{"compound": "amorphous In-Ga-Zn-O (In:Ga:Zn = 10:1:1)", "system": "Ga atom (with a share of the trapped electrons; neighbours O at 1.84, 1.88 and 1.91 Å; nearest metal In at 2.86 Å; 1.61 Å from the defect) at an O vacancy with one H 2.7 Å away (charge -1; as H on metal; the missing O was bonded to 3 In; the metals nearest to the vacant site are Ga at 1.6 Å, In at 2.1 Å, In at 2.1 Å, In at 2.2 Å and In at 3.9 Å)", "method": "DFT (r2SCAN)", "remark": "a learned potential made the glass; it may ionize in a larger cell; metals trap two of the electrons, and in HSE06 such forms are almost never as stable as charge +1", "change in atomic-sphere s occupancy Δns (same atom, with the defect minus without)": 0.07}
{"compound": "amorphous Ga-Zn mixed oxide with a molar Ga-to-Zn ratio of 2:1", "system": "Ga atom (with a share of the trapped electrons; neighbours O at 1.86, 1.94 and 1.95 Å; nearest metal Ga at 2.53 Å; 1.42 Å from the defect) at an O vacancy with one H 2.6 Å away (charge -1; as H on metal; the missing O was bonded to 3 Ga; the metals nearest to the vacant site are Ga at 1.4 Å, Ga at 1.6 Å, Ga at 2.2 Å, Ga at 3.4 Å and Zn at 3.4 Å)", "method": "DFT (r2SCAN)", "remark": "a learned potential made the glass; metals trap two of the electrons", "change in atomic-sphere s occupancy Δns (same atom, with the defect minus without)": 0.10}
{"compound": "amorphous In2O3", "system": "In atom (with a share of the trapped electrons; neighbours O at 2.16, 2.18, 2.19, 2.25 and 2.53 Å; nearest metal In at 2.85 Å; 3.92 Å from the defect) at interstitial H (charge -1; as a hydroxyl; nearest metals In at 2.6 Å, In at 2.7 Å, In at 2.8 Å, In at 3.5 Å and In at 3.6 Å)", "method": "DFT (r2SCAN)", "remark": "a learned potential made the glass; the structure isn't a minimum in HSE06; it may ionize in a larger cell; metals trap two of the electrons, and in HSE06 such forms are almost never as stable as charge +1; includes a lasting rearrangement of the glass", "change in atomic-sphere s occupancy Δns (same atom, with the defect minus without)": 0.05}
{"compound": "amorphous In-Zn oxide (In:Zn = 1:1)", "system": "In atom (with a share of the trapped electrons; neighbours O at 2.10, 2.13, 2.15 and 2.26 Å; nearest metal In at 2.67 Å; 4.56 Å from the defect) at interstitial H (charge -1; as a hydroxyl; nearest metals In at 2.6 Å, Zn at 2.6 Å, In at 2.6 Å, In at 2.9 Å and Zn at 2.9 Å)", "method": "DFT (r2SCAN)", "remark": "a learned potential made the glass; metals trap two of the electrons, and in HSE06 such forms are almost never as stable as charge +1; includes a lasting rearrangement of the glass", "change in atomic-sphere s occupancy Δns (same atom, with the defect minus without)": 0.07}
{"compound": "amorphous In-Zn mixed oxide with a molar In-to-Zn ratio of 5:1", "system": "In atom (with a share of the trapped electrons; neighbours O at 2.14, 2.21, 2.22 and 2.32 Å; nearest metal In at 2.85 Å; 2.85 Å from the defect) at interstitial H (charge -1; as a hydroxyl; nearest metals Zn at 2.5 Å, In at 2.6 Å, In at 2.9 Å, In at 2.9 Å and In at 3.0 Å)", "method": "DFT (r2SCAN)", "remark": "a learned potential made the glass; it may ionize in a larger cell; metals trap two of the electrons, and in HSE06 such forms are almost never as stable as charge +1", "change in atomic-sphere s occupancy Δns (same atom, with the defect minus without)": 0.13}
{"compound": "amorphous In-Ga-Zn-O (In:Ga:Zn = 3:2:1)", "system": "In atom (with a share of the trapped electrons; neighbours O at 2.15, 2.25, 2.27, 2.42 and 2.46 Å; nearest metal Ga at 2.98 Å; 1.86 Å from the defect) at an O vacancy (charge 0; the missing O was bonded to 2 In and 1 Ga; nearest metals In at 1.7 Å, In at 1.9 Å, Ga at 2.6 Å, Ga at 3.1 Å and Ga at 3.4 Å)", "method": "DFT (r2SCAN)", "remark": "a learned potential made the glass", "change in atomic-sphere s occupancy Δns (same atom, with the defect minus without)": 0.12}
{"compound": "amorphous Ga-Zn mixed oxide with a molar Ga-to-Zn ratio of 1:5", "system": "Ga atom (with a share of the trapped electrons; neighbours O at 1.86, 1.90 and 1.92 Å; nearest metal Ga at 2.55 Å; 1.46 Å from the defect) at an O vacancy (charge 0; the missing O was bonded to 2 Ga and 1 Zn; nearest metals Ga at 1.5 Å, Ga at 1.5 Å, Zn at 2.1 Å, Zn at 3.0 Å and Zn at 3.4 Å)", "method": "DFT (r2SCAN)", "remark": "a learned potential made the glass", "change in atomic-sphere s occupancy Δns (same atom, with the defect minus without)": 0.07}
{"compound": "amorphous Ga-Zn oxide (Ga:Zn = 5:1)", "system": "Ga atom (with a share of the trapped electrons; neighbours O at 1.90, 1.93 and 1.95 Å; nearest metal Ga at 2.41 Å; 3.92 Å from the defect) at interstitial H (charge -1; as a hydroxyl; nearest metals Zn at 2.5 Å, Ga at 2.5 Å, Ga at 2.6 Å, Ga at 2.6 Å and Ga at 2.8 Å)", "method": "DFT (r2SCAN)", "remark": "a learned potential made the glass; metals trap two of the electrons", "change in atomic-sphere s occupancy Δns (same atom, with the defect minus without)": 0.10}
{"compound": "amorphous In-Ga oxide (In:Ga = 1:5)", "system": "Ga atom (with a share of the trapped electrons; neighbours O at 1.89, 2.00 and 2.04 Å; nearest metal Ga at 2.83 Å; 1.51 Å from the defect) at an O vacancy (charge 0; the missing O was bonded to 4 Ga; nearest metals Ga at 1.5 Å, Ga at 2.0 Å, Ga at 2.3 Å, Ga at 2.4 Å and Ga at 3.3 Å)", "method": "DFT (r2SCAN)", "remark": "a learned potential made the glass", "change in atomic-sphere s occupancy Δns (same atom, with the defect minus without)": 0.18}
{"compound": "amorphous In-Ga-Zn oxide (In:Ga:Zn = 3:1:1)", "system": "In atom (with a share of the trapped electrons; neighbours O at 2.14, 2.15, 2.16 and 2.25 Å; nearest metal Zn at 2.55 Å; 2.93 Å from the defect) at interstitial H (charge -1; as a hydroxyl; nearest metals Ga at 2.5 Å, In at 2.7 Å, Ga at 2.7 Å, In at 2.9 Å and Ga at 3.1 Å)", "method": "DFT (r2SCAN)", "remark": "a learned potential made the glass; it may ionize in a larger cell; metals trap two of the electrons, and in HSE06 such forms are almost never as stable as charge +1; includes a lasting rearrangement of the glass", "change in atomic-sphere s occupancy Δns (same atom, with the defect minus without)": 0.13}
{"compound": "amorphous In-Ga-Zn-O (In:Ga:Zn = 2:3:1)", "system": "In atom (with a share of the trapped electrons; neighbours O at 2.05, 2.13 and 2.18 Å; nearest metal Ga at 2.58 Å; 2.48 Å from the defect) at an O vacancy holding one H (charge -1; as H on metal; the missing O was bonded to 3 In; nearest metals In at 1.8 Å, In at 2.3 Å, In at 2.5 Å, Zn at 2.9 Å and Ga at 3.0 Å)", "method": "DFT (r2SCAN)", "remark": "a learned potential made the glass; metals trap two of the electrons, and in HSE06 such forms are almost never as stable as charge +1", "change in atomic-sphere s occupancy Δns (same atom, with the defect minus without)": 0.21}